shandite-type Pb2Ni3Se2 / DFT-r2SCAN / logarithmic volume derivative of the magnetic moment: -2.63 / bulk modulus under hydrostatic loading: 65.3 GPa
Gd2Co7 in R-3m / DFT-r2SCAN / logarithmic volume derivative of the magnetic moment: 0.37 / bulk modulus under hydrostatic loading: 127 GPa
CuNi3 in #44 / DFT-r2SCAN / logarithmic volume derivative of the magnetic moment: 0.96 / bulk modulus under hydrostatic loading: 203 GPa
CuPt9Mn2 in #123 / DFT-r2SCAN / logarithmic volume derivative of the magnetic moment: 0.49 / bulk modulus under hydrostatic loading: 232 GPa
MnRhPdSn in I-4m2 / DFT-r2SCAN / logarithmic volume derivative of the magnetic moment: 0.33 / bulk modulus under hydrostatic loading: 161 GPa
Al3PdHf2 in #194 / DFT-r2SCAN / logarithmic volume derivative of the magnetic moment: 1.76 / bulk modulus under hydrostatic loading: 140 GPa
InLa6Sb in #123 / DFT-r2SCAN / logarithmic volume derivative of the magnetic moment: 13.4 / bulk modulus under hydrostatic loading: 41.6 GPa
La5Ge2Si in I4/mcm / DFT-r2SCAN / logarithmic volume derivative of the magnetic moment: 1.49 / bulk modulus under hydrostatic loading: 50.8 GPa
MoCu3Te4 in #215 / r2SCAN+rVV10 / logarithmic volume derivative of the magnetic moment: 0.53 / bulk modulus under hydrostatic loading: 30.2 GPa
NiCo3N in #221 / DFT-r2SCAN / logarithmic volume derivative of the magnetic moment: 0.64 / bulk modulus under hydrostatic loading: 215 GPa
La10Si3Sb3 in #189 / DFT-r2SCAN / logarithmic volume derivative of the magnetic moment: 2.27 / bulk modulus under hydrostatic loading: 52.2 GPa
ScHf2TiP4 in P2/m / DFT-r2SCAN / logarithmic volume derivative of the magnetic moment: 12.6 / bulk modulus under hydrostatic loading: 122 GPa
Cu3BiO4 in #223 / DFT-r2SCAN / logarithmic volume derivative of the magnetic moment: 0.36 / bulk modulus under hydrostatic loading: 169 GPa
FeMg30CaO32 in #123 / r2SCAN+U / logarithmic volume derivative of the magnetic moment: 0.00 / bulk modulus under hydrostatic loading: 164 GPa
Rh3Cr2 in #139 / DFT-r2SCAN / logarithmic volume derivative of the magnetic moment: 1.54 / bulk modulus under hydrostatic loading: 200 GPa
Rh2NiBa in #160 / DFT-r2SCAN / logarithmic volume derivative of the magnetic moment: 2.38 / bulk modulus under hydrostatic loading: 76.2 GPa
Fe2Mn4GeSi in #115 / DFT-r2SCAN / logarithmic volume derivative of the magnetic moment: 1.28 / bulk modulus under hydrostatic loading: 113 GPa
Co5YP3 in #62 / DFT-r2SCAN / logarithmic volume derivative of the magnetic moment: 2.47 / bulk modulus under hydrostatic loading: 197 GPa
La3PN in P21/m / r2SCAN+rVV10 / logarithmic volume derivative of the magnetic moment: 1.83 / bulk modulus under hydrostatic loading: 39.0 GPa
CoCrAs2 in #31 / DFT-r2SCAN / logarithmic volume derivative of the magnetic moment: 1.29 / bulk modulus under hydrostatic loading: 89.0 GPa
VPd5Cu4 in Pmma / DFT-r2SCAN / logarithmic volume derivative of the magnetic moment: 1.38 / bulk modulus under hydrostatic loading: 172 GPa
FeAl4 in C2/c / DFT-r2SCAN / logarithmic volume derivative of the magnetic moment: 3.92 / bulk modulus under hydrostatic loading: 81.9 GPa
Al2Ga2Co3 in #166 / DFT-r2SCAN / logarithmic volume derivative of the magnetic moment: 4.39 / bulk modulus under hydrostatic loading: 133 GPa
Pt3Ni3Co2 in #71 / DFT-r2SCAN / logarithmic volume derivative of the magnetic moment: 0.53 / bulk modulus under hydrostatic loading: 231 GPa
CrFeCo2 in P4/mmm / DFT-r2SCAN / logarithmic volume derivative of the magnetic moment: 1.09 / bulk modulus under hydrostatic loading: 163 GPa
ThCo9Si2 in I41/amd / DFT-r2SCAN / logarithmic volume derivative of the magnetic moment: 1.23 / bulk modulus under hydrostatic loading: 159 GPa
Ni9Y2Sr in #166 / DFT-r2SCAN / logarithmic volume derivative of the magnetic moment: 2.01 / bulk modulus under hydrostatic loading: 129 GPa
AgY2La in #123 / DFT-r2SCAN / logarithmic volume derivative of the magnetic moment: 0.36 / bulk modulus under hydrostatic loading: 43.6 GPa
MnSrGe2S6 in #15 / r2SCAN+rVV10 / logarithmic volume derivative of the magnetic moment: 0.03 / bulk modulus under hydrostatic loading: 31.7 GPa
Sc4CBiSb in Cmcm / DFT-r2SCAN / logarithmic volume derivative of the magnetic moment: -0.37 / bulk modulus under hydrostatic loading: 78.7 GPa
PtIrRhCo in #99 / DFT-r2SCAN / logarithmic volume derivative of the magnetic moment: 1.30 / bulk modulus under hydrostatic loading: 269 GPa
Ni5Ge in #12 / DFT-r2SCAN / logarithmic volume derivative of the magnetic moment: 2.34 / bulk modulus under hydrostatic loading: 211 GPa